formula  system  theory  remark  result
amorphous In-Zn oxide (In:Zn = 5:1)  In atom (bonded to 6 O; 3.26 Å from the defect) at interstitial H (charge -1; as H on metal; nearest metals In at 2.0 Å, In at 2.0 Å, In at 2.7 Å, In at 3.1 Å and In at 3.2 Å)  HSE06 on r2SCAN geometries  such values missed their lab check, which had only other elements; a learned potential made the glass; usually not the lowest form at this charge; includes a lasting rearrangement of the glass  C_Q(¹¹⁵In) -186 MHz
a-InGaZnO4 (low density, 5.53 g/cc)  In atom (bonded to 5 O at 2.03 to 2.16 Å), no defects, quench #8  LAK on r2SCAN geometries  such values missed their lab check, which had only other elements; a learned potential made the glass; the sign means little, as η is near 1  C_Q(¹¹⁵In) -194 MHz
amorphous oxide with a metal composition of In:Ga:Zn = 10:1:1  In atom (with a share of the trapped electrons; neighbours O at 2.10, 2.19, 2.30, 2.37 and 2.59 Å; nearest metal In at 2.90 Å; 1.7 Å from the defect) at an O vacancy (charge 0; the missing O was bonded to 2 In and 1 Ga; nearest metals In at 1.7 Å, In at 1.8 Å, Ga at 2.2 Å, In at 3.6 Å and Zn at 3.8 Å)  HSE06 on r2SCAN geometries  such values missed their lab check, which had only other elements; a learned potential made the glass; it may ionize in a larger cell  C_Q(¹¹⁵In) -371 MHz; electric field gradient asymmetry parameter 0.75
amorphous oxide with a metal composition of In:Ga:Zn = 2:1:3  In atom (with a share of the trapped electrons; neighbours O at 2.19, 2.31, 2.38 and 2.46 Å; nearest metal Zn at 3.14 Å; 3.68 Å from the defect) at interstitial H (charge -1; as a hydroxyl; nearest metals In at 2.5 Å, Zn at 2.7 Å, In at 2.8 Å, In at 2.8 Å and In at 3.1 Å)  r²SCAN  such values missed their lab check, which had only other elements; a learned potential made the glass; it may ionize in a larger cell; metals trap two of the electrons, and in HSE06 such forms are almost never as stable as charge +1; includes a lasting rearrangement of the glass  C_Q(¹¹⁵In) -160 MHz; electric field gradient asymmetry parameter 0.85
amorphous oxide with a metal composition of In:Ga:Zn = 5:1:3  In atom (bonded to 6 O at 2.09 to 2.37 Å), no defects, quench #4  r2SCAN with semicore states  such values missed their lab check, which had only other elements; a learned potential made the glass  C_Q(¹¹⁵In) 239 MHz
amorphous In-Ga mixed oxide with a molar In-to-Ga ratio of 1:1  In atom (neighbours O at 2.13, 2.22, 2.30, 2.36, 2.36 and 2.54 Å; H at 1.95 Å; nearest metal Ga at 3.19 Å; 1.95 Å from the defect) at an O vacancy holding two H (charge 0; as two H on metals; the missing O was bonded to 1 In and 2 Ga; nearest metals Ga at 1.9 Å, Ga at 2.0 Å, In at 2.2 Å, In at 3.2 Å and Ga at 3.2 Å)  r²SCAN  such values missed their lab check, which had only other elements; a learned potential made the glass  C_Q(¹¹⁵In) -193 MHz; electric field gradient asymmetry parameter 0.26
amorphous oxide with a metal composition of In:Ga:Zn = 2:1:1  In atom (bonded to 6 O at 2.05 to 2.49 Å), no defects, quench #2  HSE06 on r2SCAN geometries  such values missed their lab check, which had only other elements; a learned potential made the glass  C_Q(¹¹⁵In) -119 MHz
amorphous In-Zn mixed oxide with a molar In-to-Zn ratio of 2:1  In atom (bonded to 5 O; 2.99 Å from the defect) at an O vacancy holding one H (charge +1; as H on metal; the missing O was bonded to 4 In; nearest metals In at 2.1 Å, In at 2.2 Å, In at 2.6 Å, In at 3.0 Å and In at 3.5 Å)  HSE06 on r2SCAN geometries  such values missed their lab check, which had only other elements; a learned potential made the glass  C_Q(¹¹⁵In) -282 MHz
amorphous In-Ga mixed oxide with a molar In-to-Ga ratio of 1:5  In atom (bonded to 5 O; 3.08 Å from the defect) at an O vacancy (charge 0; the missing O was bonded to 3 Ga; nearest metals Ga at 1.5 Å, Ga at 1.6 Å, Ga at 2.3 Å, In at 3.1 Å and Ga at 3.4 Å)  LAK on r2SCAN geometries  such values missed their lab check, which had only other elements; a learned potential made the glass  C_Q(¹¹⁵In) -191 MHz
amorphous In-Ga-Zn oxide (In:Ga:Zn = 1:2:1)  In atom (bonded to 6 O; 3.46 Å from the defect) at an O vacancy holding one H (charge +1; as H on metal; the missing O was bonded to 1 Ga and 3 Zn; nearest metals Zn at 1.7 Å, Zn at 1.9 Å, Zn at 2.1 Å, Ga at 2.7 Å and In at 3.5 Å)  LAK on r2SCAN geometries  such values missed their lab check, which had only other elements; a learned potential made the glass  C_Q(¹¹⁵In) 124 MHz
amorphous oxide with a metal composition of In:Ga:Zn = 4:2:3  In atom (bonded to 6 O; 3.83 Å from the defect) at an O vacancy holding one H (charge -1; as H on metal; the missing O was bonded to 1 In, 1 Ga and 2 Zn; nearest metals In at 1.4 Å, In at 2.1 Å, In at 2.1 Å, Zn at 3.0 Å and Ga at 3.4 Å)  r²SCAN  such values missed their lab check, which had only other elements; a learned potential made the glass; metals trap two of the electrons, and in HSE06 such forms are almost never as stable as charge +1  C_Q(¹¹⁵In) -274 MHz; electric field gradient asymmetry parameter 0.60
amorphous oxide with a metal composition of In:Ga:Zn = 3:2:1  In atom (bonded to 5 O; 2.34 Å from the defect) at an O vacancy (charge +2; the missing O was bonded to 2 In and 1 Zn; nearest metals In at 2.3 Å, In at 2.6 Å, Zn at 2.8 Å, Ga at 2.9 Å and Ga at 3.4 Å)  r²SCAN  such values missed their lab check, which had only other elements; a learned potential made the glass  C_Q(¹¹⁵In) 214 MHz; electric field gradient asymmetry parameter 0.87
amorphous In-Ga-Zn oxide (In:Ga:Zn = 5:1:6)  In atom (bonded to 5 O at 2.08 to 2.29 Å) (the higher in coupling of 2 such), defect-free, quenched sample 1  r2SCAN with semicore states  such values missed their lab check, which had only other elements; a learned potential made the glass  C_Q(¹¹⁵In) 357 MHz
amorphous In-Ga-Zn oxide (In:Ga:Zn = 1:1:4)  In atom (bonded to 5 O; 3.75 Å from the defect) at an O vacancy holding one H (charge -1; as H on metal; the missing O was bonded to 4 Zn; nearest metals Zn at 1.5 Å, Zn at 1.7 Å, In at 2.1 Å, Zn at 2.7 Å and Zn at 3.3 Å)  HSE06 on r2SCAN geometries  such values missed their lab check, which had only other elements; a learned potential made the glass; it may ionize in a larger cell; metals trap two of the electrons, and in HSE06 such forms are almost never as stable as charge +1  C_Q(¹¹⁵In) 208 MHz
amorphous-phase In2O3  In atom (bonded to 5 O; to 6 O without the defect; 2.71 Å from the defect) at interstitial H (charge -1; as a hydroxyl; nearest metals In at 2.6 Å, In at 2.7 Å, In at 2.8 Å, In at 2.8 Å and In at 3.1 Å)  r²SCAN  such values missed their lab check, which had only other elements; a learned potential made the glass; it may ionize in a larger cell; metals trap two of the electrons, and in HSE06 such forms are almost never as stable as charge +1; includes a lasting rearrangement of the glass  C_Q(¹¹⁵In) 357 MHz; electric field gradient asymmetry parameter 0.71
amorphous In-Ga-Zn oxide (In:Ga:Zn = 2:2:1)  In atom (bonded to 6 O at 2.09 to 2.44 Å), defect-free, quenched sample 7  LAK on r2SCAN geometries  such values missed their lab check, which had only other elements; a learned potential made the glass  C_Q(¹¹⁵In) -238 MHz
amorphous In-Zn mixed oxide with a molar In-to-Zn ratio of 1:1  In atom (bonded to 6 O at 2.10 to 2.26 Å), no defects, quench #4  r²SCAN  such values missed their lab check, which had only other elements; a learned potential made the glass  C_Q(¹¹⁵In) 137 MHz; electric field gradient asymmetry parameter 0.49
amorphous In-Ga oxide (In:Ga = 3:1)  In atom (bonded to 4 O; to 5 O without the defect; 2.52 Å from the defect) at an O vacancy (charge +2; the missing O was bonded to 4 In; nearest metals In at 2.4 Å, In at 2.5 Å, In at 2.6 Å, In at 3.1 Å and In at 3.2 Å)  LAK on r2SCAN geometries  such values missed their lab check, which had only other elements; a learned potential made the glass; includes a lasting rearrangement of the glass  C_Q(¹¹⁵In) -177 MHz
amorphous oxide with a metal composition of In:Ga:Zn = 3:1:2  In atom (bonded to 6 O; 2.79 Å from the defect) at an O vacancy holding one H (charge -1; as H on metal; the missing O was bonded to 3 In and 1 Zn; nearest metals In at 1.7 Å, In at 2.1 Å, In at 2.5 Å, In at 2.7 Å and Zn at 3.7 Å)  HSE06 on r2SCAN geometries  such values missed their lab check, which had only other elements; a learned potential made the glass; it may ionize in a larger cell; metals trap two of the electrons, and in HSE06 such forms are almost never as stable as charge +1  C_Q(¹¹⁵In) -183 MHz
amorphous oxide with a metal composition of In:Ga:Zn = 1:3:2  In atom (bonded to 5 O; 3.21 Å from the defect) at interstitial H (charge -1; as H on metal; nearest metals In at 1.8 Å, Ga at 2.7 Å, Ga at 2.7 Å, Zn at 2.8 Å and Zn at 2.9 Å)  HSE06 on r2SCAN geometries  such values missed their lab check, which had only other elements; a learned potential made the glass; usually not the lowest form at this charge  C_Q(¹¹⁵In) 286 MHz
amorphous In-Zn mixed oxide with a molar In-to-Zn ratio of 1:2  In atom (bonded to 6 O at 2.12 to 2.23 Å), no defects, quench #2  r2SCAN with semicore states  such values missed their lab check, which had only other elements; a learned potential made the glass; the sign means little, as η is near 1  C_Q(¹¹⁵In) 132 MHz
amorphous oxide with a metal composition of In:Ga:Zn = 3:1:1  In atom (bonded to 5 O; to 6 O without the defect; 2.42 Å from the defect) at an O vacancy (charge +2; the missing O was bonded to 2 In and 2 Zn; nearest metals Zn at 2.2 Å, In at 2.4 Å, In at 2.5 Å, Zn at 2.7 Å and Ga at 3.4 Å)  LAK on r2SCAN geometries  such values missed their lab check, which had only other elements; a learned potential made the glass  C_Q(¹¹⁵In) 160 MHz
amorphous In-Ga mixed oxide with a molar In-to-Ga ratio of 2:1  In atom (bonded to 7 O; 3.79 Å from the defect) at an O vacancy holding two H (charge 0; as two H on metals; the missing O was bonded to 4 In; nearest metals In at 2.1 Å, In at 2.2 Å, In at 2.6 Å, In at 2.6 Å and In at 3.5 Å)  HSE06 on r2SCAN geometries  such values missed their lab check, which had only other elements; a learned potential made the glass  C_Q(¹¹⁵In) 246 MHz
amorphous oxide with a metal composition of In:Ga:Zn = 2:1:2  In atom (bonded to 5 O; 2.67 Å from the defect) at interstitial H (charge -1; as H on metal; nearest metals Zn at 1.5 Å, Zn at 1.9 Å, Zn at 2.3 Å, In at 2.7 Å and Zn at 3.3 Å)  r²SCAN  such values missed their lab check, which had only other elements; a learned potential made the glass; usually not the lowest form at this charge; includes a lasting rearrangement of the glass  C_Q(¹¹⁵In) -308 MHz; electric field gradient asymmetry parameter 0.62
amorphous In-Zn oxide (In:Zn = 1:5)  In atom (bonded to 5 O at 2.08 to 2.22 Å), defect-free, quenched sample 1  r2SCAN with semicore states  such values missed their lab check, which had only other elements; a learned potential made the glass  C_Q(¹¹⁵In) 318 MHz
amorphous In-Ga-Zn oxide (In:Ga:Zn = 1:1:2)  In atom (bonded to 4 O and 1 H; to 4 O without the defect; 1.97 Å from the defect) at interstitial H (charge -1; as H on metal; nearest metals Zn at 1.7 Å, In at 2.0 Å, Zn at 2.5 Å, Ga at 3.1 Å and Zn at 3.1 Å)  r²SCAN  such values missed their lab check, which had only other elements; a learned potential made the glass; usually not the lowest form at this charge; the sign means little, as η is near 1  C_Q(¹¹⁵In) 206 MHz; electric field gradient asymmetry parameter 0.95
amorphous In-Zn mixed oxide with a molar In-to-Zn ratio of 1:3  In atom (bonded to 5 O; 2.36 Å from the defect) at interstitial H (charge -1; as a hydroxyl; nearest metals Zn at 2.2 Å, In at 2.4 Å, Zn at 2.5 Å, In at 2.6 Å and Zn at 2.6 Å)  LAK on r2SCAN geometries  such values missed their lab check, which had only other elements; a learned potential made the glass; it may ionize in a larger cell; metals trap two of the electrons, and in HSE06 such forms are almost never as stable as charge +1; includes a lasting rearrangement of the glass  C_Q(¹¹⁵In) 214 MHz
amorphous In-Ga-Zn oxide (In:Ga:Zn = 1:4:1)  In atom (bonded to 5 O; to 6 O without the defect; 3.66 Å from the defect) at interstitial H (charge -1; as H on metal; nearest metals Ga at 1.5 Å, Zn at 1.7 Å, Ga at 2.9 Å, Ga at 3.3 Å and Ga at 3.4 Å)  LAK on r2SCAN geometries  such values missed their lab check, which had only other elements; a learned potential made the glass; usually not the lowest form at this charge  C_Q(¹¹⁵In) -100 MHz